DFT results

Calculations on an ordered monolayer of the amine C12H27N (R-NH2 → RNH2*, R = dodecyl) on bare tetragonal SrTiO3(001), SrO-ended (4.95 molecules per nm², 3 per cell) with optB88-vdW on rev-vdW-DF2 geometries (remark: this kind of calculation missed its lab check; such changes were mostly too negative) yield a work function change upon coating (vacuum level shift, no band bending) of -0.42 eV. With optB88-vdW on rev-vdW-DF2 geometries, we obtain for an ordered monolayer of the phosphonic acid C11H25O4P (R-PO(OH)2 → RPO3H* + H*, R = 11-hydroxyundecyl, H* on a surface anion) on clean monoclinic ZrO2(-111) (2.25 molecules per nm², 1 per cell) (remark: this kind of calculation missed its lab check; such changes were mostly too negative; protons moved, so the layer isn't quite the equation's product) a work function change upon coating (vacuum level shift, no band bending) of -0.39 eV. With optB88-vdW on rev-vdW-DF2 geometries, we obtain for an ordered monolayer of the sulfonic acid C6H6O3S (R-SO3H → RSO3* + ½ H2, R = phenyl) on bare Cu(100) (4.51 molecules per nm², 2 per cell) (remark: this kind of calculation missed its lab check; such changes were mostly too negative; noisy by about 0.05 eV) a WF shift vs. uncoated substrate of -1.98 eV. Calculations on an ordered monolayer of the carboxylic acid C12H22O2 (R-COOH → RCOO* + ½ H2, R = undec-10-enyl) on clean Mo(110) (4.77 molecules per nm², 1 per cell) with optB88-vdW on rev-vdW-DF2 geometries (remark: this kind of calculation missed its lab check; such changes were mostly too negative; noisy by about 0.05 eV; a carboxylate has bent over, and binds through its carbon too) yield a WF shift vs. uncoated substrate of -0.47 eV. Calculations on an ordered monolayer of the thiol C10H5F17S (R-SH → RS* + ½ H2, R = 1H,1H,2H,2H-perfluorodecyl) on bare θ-TaN(0001), ending in Ta (3.36 molecules per nm², 1 per cell) with rev-vdW-DF2 (remark: this kind of calculation missed its lab check; such changes were mostly too negative) yield a WF shift vs. uncoated substrate of -0.60 eV. With r2SCAN+rVV10 on rev-vdW-DF2 geometries, we obtain for an ordered monolayer of the carboxylic acid C13H23F3O2 (R-COOH → RCOO* + ½ H2, R = 12,12,12-trifluorododecyl) on clean Pt(111) (5 molecules per nm², 1 per cell) (remark: this kind of calculation missed its lab check; such changes were mostly too negative) a WF shift vs. uncoated substrate of -0.33 eV. With r2SCAN+rVV10 on rev-vdW-DF2 geometries, we obtain for an ordered monolayer of the carboxylic acid C11H5F17O2 (R-COOH → RCOO* + ½ H2, R = 1H,1H,2H,2H-perfluorodecyl) on clean Re(0001) (2.54 molecules per nm², 1 per cell) (remark: this kind of calculation missed its lab check; such changes were mostly too negative) a WF shift vs. uncoated substrate of 0.03 eV. Calculations on an ordered monolayer of the thiol C12H26S (R-SH → RS* + ½ H2, R = dodecyl) on bare tetragonal W2N(001), of the β-Mo2N type (3.64 molecules per nm², 2 per cell) with r2SCAN+rVV10 on rev-vdW-DF2 geometries (remark: this kind of calculation missed its lab check; such changes were mostly too negative) yield a WF shift vs. uncoated substrate of -0.80 eV. Calculations on an ordered monolayer of the carboxylic acid C12H24O2 (R-COOH → RCOO* + H*, R = undecyl, H* on a surface anion) on clean wz-ZnO(10-10) surface (3.98 molecules per nm², 2 per cell) with rev-vdW-DF2 (remark: this kind of calculation missed its lab check; such changes were mostly too negative) yield a work function change upon coating (vacuum level shift, no band bending) of -0.68 eV. With rev-vdW-DF2, we obtain for an ordered monolayer of the phosphonic acid C12H11O3P (R-PO(OH)2 → RPO3H* + H*, R = biphenyl-4-yl, H* on a surface anion) on bare AlN(10-10) surface (2.59 molecules per nm², 2 per cell) (remark: this kind of calculation missed its lab check; such changes were mostly too negative; protons moved, so the layer isn't quite the equation's product) a work function change upon coating (vacuum level shift, no band bending) of 1.43 eV. Calculations on an ordered monolayer of the carboxylic acid C7H5F9O2 (R-COOH → RCOO* + ½ H2, R = 1H,1H,2H,2H-perfluorohexyl) on bare Ir(111) (2.62 molecules per nm², 1 per cell) with rev-vdW-DF2 (remark: this kind of calculation missed its lab check; such changes were mostly too negative) yield a WF shift vs. uncoated substrate of -1.22 eV. Calculations on an ordered monolayer of the carboxylic acid C5H10O2 (R-COOH → RCOO* + ½ H2, R = butyl) on bare CoSi2(111), ending in a Si-Co-Si trilayer (4.1 molecules per nm², 2 per cell) with r2SCAN+rVV10 on rev-vdW-DF2 geometries (remark: this kind of calculation missed its lab check; such changes were mostly too negative) yield a WF shift vs. uncoated substrate of -2.82 eV. With r2SCAN+rVV10 on rev-vdW-DF2 geometries, we obtain for an ordered monolayer of the aminosilane C8H21NSi (O-H* + R-SiMe2(NMe2) → O-SiMe2R* + HNMe2, R = butyl) on hydroxylated α-Al2O3(1-102), with 4.1 terminal OH and 4.1 bridging OH per nm² (2.05 molecules per nm², 1 per cell) (remark: this kind of calculation missed its lab check; such changes were mostly too negative) a work function change upon coating (vacuum level shift, no band bending) of 0.21 eV. Calculations on an ordered monolayer of the carboxylic acid C3H6O2 (R-COOH → RCOO* + ½ H2, R = ethyl) on clean Rh(111) (4.6 molecules per nm², 2 per cell) with BEEF-vdW on rev-vdW-DF2 geometries (remark: this kind of calculation missed its lab check; such changes were mostly too negative) yield a WF shift vs. uncoated substrate of -1.40 eV. Calculations on an ordered monolayer of the amine C8H19N (R-NH2 → RNH2*, R = octyl) on bare Ta(110) (5.21 molecules per nm², 2 per cell) with optB88-vdW on rev-vdW-DF2 geometries (remark: this kind of calculation missed its lab check; such changes were mostly too negative; noisy by about 0.05 eV) yield a WF shift vs. uncoated substrate of -3.05 eV. With r2SCAN+rVV10 on rev-vdW-DF2 geometries, we obtain for an ordered monolayer of the carboxylic acid C12H24O3 (R-COOH → RCOO* + H*, R = 11-hydroxyundecyl, H* on a surface anion) on bare rutile TiO2(110) (2.61 molecules per nm², 1 per cell) (remark: this kind of calculation missed its lab check; sensitive to the slab's thickness; such changes were mostly too negative) a work function change upon coating (vacuum level shift, no band bending) of -1.26 eV. With r2SCAN+rVV10 on rev-vdW-DF2 geometries, we obtain for an ordered monolayer of the carboxylic acid C12H24O3 (R-COOH → RCOO* + H*, R = 11-hydroxyundecyl, H* on a surface anion) on bare GaN(10-10) surface (3.04 molecules per nm², 1 per cell) (remark: this kind of calculation missed its lab check; such changes were mostly too negative) a work function change upon coating (vacuum level shift, no band bending) of -1.05 eV. With rev-vdW-DF2, we obtain for an ordered monolayer of the thiol C6H6S (R-SH → RS* + ½ H2, R = phenyl) on bare Al(111) (3.63 molecules per nm², 1 per cell) (remark: this kind of calculation missed its lab check; such changes were mostly too negative; a thicker slab binds a little more weakly) a WF shift vs. uncoated substrate of -0.58 eV. Calculations on an ordered monolayer of the phosphonic acid C4H11O3P (R-PO(OH)2 → RPO3H* + ½ H2, R = butyl) on bare WC(0001), ending in W (3.42 molecules per nm², 1 per cell) with r2SCAN+rVV10 on rev-vdW-DF2 geometries (remark: this kind of calculation missed its lab check; such changes were mostly too negative) yield a WF shift vs. uncoated substrate of -2.76 eV. With optB88-vdW on rev-vdW-DF2 geometries, we obtain for an ordered monolayer of the amine C4H11N (R-NH2 → RNH2*, R = butyl) on bare β-Mo2N(001) (3.69 molecules per nm², 2 per cell) (remark: this kind of calculation missed its lab check; r2SCAN+rVV10's magnetism here may be an artefact; such changes were mostly too negative; noisy by about 0.05 eV) a WF shift vs. uncoated substrate of -2.09 eV. With optB88-vdW on rev-vdW-DF2 geometries, we obtain for an ordered monolayer of the carboxylic acid C11H5F17O2 (R-COOH → RCOO* + H*, R = 1H,1H,2H,2H-perfluorodecyl, H* on a surface anion) on bare MgO(100) surface (3.25 molecules per nm², 2 per cell) (remark: this kind of calculation missed its lab check; such changes were mostly too negative) a work function change upon coating (vacuum level shift, no band bending) of 2.42 eV. With optB88-vdW on rev-vdW-DF2 geometries, we obtain for an ordered monolayer of the alcohol C10H5F17O (R-OH → RO* + ½ H2, R = 1H,1H,2H,2H-perfluorodecyl) on bare TiN(100) surface (2.8 molecules per nm², 1 per cell) (remark: this kind of calculation missed its lab check; such changes were mostly too negative; noisy by about 0.05 eV) a WF shift vs. uncoated substrate of 0.84 eV. Calculations on an ordered monolayer of the silanetriol C6H8O3Si (O-H* + R-Si(OH)3 → O-Si(OH)2R* + H2O, R = phenyl) on OH-terminated 4H-SiC(0001), one OH per outermost Si atom (4.88 molecules per nm², 2 per cell) with BEEF-vdW on rev-vdW-DF2 geometries (remark: this kind of calculation missed its lab check; on the hexagonally stacked one of this polytype's two terraces; such changes were mostly too negative; the silanes aren't cross-linked; the uncoated slab has two close forms, which differ in work function) yield a work function change upon coating (vacuum level shift, no band bending) of -0.14 eV. With r2SCAN+rVV10 on rev-vdW-DF2 geometries, we obtain for an ordered monolayer of the aminosilane C14H16F17NSi (O-H* + R-SiMe2(NMe2) → O-SiMe2R* + HNMe2, R = 1H,1H,2H,2H-perfluorodecyl) on Si(111), with one OH on each top Si atom (2.23 molecules per nm², 2 per cell) (remark: this kind of calculation missed its lab check; such changes were mostly too negative) a work function change upon coating (vacuum level shift, no band bending) of 0.53 eV. With optB88-vdW on rev-vdW-DF2 geometries, we obtain for an ordered monolayer of the carboxylic acid C12H25NO2 (R-COOH → RCOO* + ½ H2, R = 11-aminoundecyl) on bare RuAl(110) surface (5.32 molecules per nm², 2 per cell) (remark: this kind of calculation missed its lab check; r2SCAN+rVV10's magnetism here may be an artefact; such changes were mostly too negative; noisy by about 0.05 eV) a WF shift vs. uncoated substrate of -1.87 eV. Calculations on an ordered monolayer of the phosphonic acid C4H11O3P (R-PO(OH)2 → RPO3H* + ½ H2, R = butyl) on clean Pd(111) (5.09 molecules per nm², 1 per cell) with optB88-vdW on rev-vdW-DF2 geometries (remark: this kind of calculation missed its lab check; r2SCAN+rVV10's magnetism here may be an artefact; such changes were mostly too negative; noisy by about 0.05 eV) yield a WF shift vs. uncoated substrate of -1.67 eV. Calculations on an ordered monolayer of the silanetriol C6H8O3Si (O-H* + R-Si(OH)3 → O-Si(OH)2R* + H2O, R = phenyl) on hydroxylated rutile SnO2(110), with 4.7 terminal OH and 4.7 bridging OH per nm² (4.66 molecules per nm², 2 per cell) with optB88-vdW on rev-vdW-DF2 geometries (remark: this kind of calculation missed its lab check; sensitive to the slab's thickness; such changes were mostly too negative; the silanes aren't cross-linked; includes a rearrangement of the surface; may be far off, as the layer closes the slab's gap) yield a work function change upon coating (vacuum level shift, no band bending) of -0.65 eV. With BEEF-vdW on rev-vdW-DF2 geometries, we obtain for an ordered monolayer of the carboxylic acid C13H26O2 (R-COOH → RCOO* + H*, R = dodecyl, H* on a surface anion) on bare Ga2O3(010) in its β phase (1.46 molecules per nm², 1 per cell) (remark: this kind of calculation missed its lab check; such changes were mostly too negative) a work function change upon coating (vacuum level shift, no band bending) of -1.21 eV. With r2SCAN+rVV10 on rev-vdW-DF2 geometries, we obtain for an ordered monolayer of the sulfonic acid C4H10O3S (R-SO3H → RSO3* + H*, R = butyl, H* on a surface anion) on uncoated hexagonal La2O3 (0001) (2.99 molecules per nm², 2 per cell) (remark: this kind of calculation missed its lab check; such changes were mostly too negative; includes a rearrangement of the surface) a work function change upon coating (vacuum level shift, no band bending) of -1.32 eV. Calculations on an ordered monolayer of the thiol C4H10S (R-SH → RS* + H*, R = butyl, H* on a surface anion) on bare RuO2(110) surface (5.1 molecules per nm², 2 per cell) with optB88-vdW on rev-vdW-DF2 geometries (remark: this kind of calculation missed its lab check; r2SCAN+rVV10's magnetism here may be an artefact; such changes were mostly too negative; noisy by about 0.05 eV; without spin, though the layer may be magnetic) yield a WF shift vs. uncoated substrate of -2.22 eV. Calculations on an ordered monolayer of the alkyne C12H5F17 (R-C≡CH → RCC* + ½ H2, R = 1H,1H,2H,2H-perfluorodecyl) on clean Au(111) (2.75 molecules per nm², 1 per cell) with optB88-vdW on rev-vdW-DF2 geometries (remark: this kind of calculation missed its lab check; such changes were mostly too negative; noisy by about 0.05 eV; without the herringbone reconstruction) yield a WF shift vs. uncoated substrate of -0.31 eV. Calculations on an ordered monolayer of the carboxylic acid C12H24O3 (R-COOH → RCOO* + H*, R = 11-hydroxyundecyl, H* on a surface anion) on clean monoclinic HfO2(001) (3.79 molecules per nm², 1 per cell) with BEEF-vdW on rev-vdW-DF2 geometries (remark: this kind of calculation missed its lab check; such changes were mostly too negative; the surface may rebuild to a lower form; includes a rearrangement of the surface) yield a work function change upon coating (vacuum level shift, no band bending) of -1.75 eV.